Calculations on Si substituting for P in NaAlPO4F (C2/c) (1 in 4) with LDA yield a calculated largest eigenvalue gap in the neighborhood of the Fermi level of 5.265 eV and a calculated E_LUMO − E_HOMO of 0.191 eV.

With PBEsol, we obtain for double perovskite barium zinc tungstate a calculated largest eigenvalue gap in the neighborhood of the Fermi level of 2.940 eV and a calculated E_LUMO − E_HOMO of 2.940 eV.

Calculations on a neutral V_O center (site 7 of 8) in Sc2GeO5 (No. 15) (periodic cell with 48 atoms) with r2SCAN+rVV10 yield a calculated largest eigenvalue gap in the neighborhood of the Fermi level of 3.244 eV and a calculated E_LUMO − E_HOMO of 1.541 eV.

Calculations on a neutral V_Al center (site 2 of 4) in GaAl7N8 (No. 42) (periodic cell with 48 atoms) with HSE06 yield a calculated largest eigenvalue gap in the neighborhood of the Fermi level of 3.449 eV, a net spin magnetization integrated over the cell of 1 μB and a largest local spin magnetic moment μ_spin of 0.428 μB.